DFT results

MoIr (P4/mmm)
functional: HSEsol
density of states within about 0.4 eV of the Fermi level: 0.394 states/eV per atom

Sc$_3$Ni$_2$Pt (P$\bar{3}$m1)
functional: PBEsol
density of states within about 0.4 eV of the Fermi level: 0.690 states/eV per atom
energy of mixing from ScNi and ScPt in the Pm-3m structure: -13.72 meV/atom

PtSeTe (P21/m)
functional: LDA
density of states within about 0.4 eV of the Fermi level: 0.368 states/eV per atom

WMoPtAl$_9$ (P312)
functional: LDA
density of states within about 0.4 eV of the Fermi level: 0.383 states/eV per atom